We ran PBEsol on Mg6RhIn2 (space group P-62m) and found that its enthalpy of formation is -0.22 eV/atom.